First-principles data

When V2Nb2Zr3HfN8 (P1, #1) is calculated with r2SCAN+rVV10 (remark: doubtful: it includes the strain energy of another functional's geometry), the mixing enthalpy with respect to Cm Hf2NbVN4 and Cm Zr2NbVN4 is 0.770 meV/atom.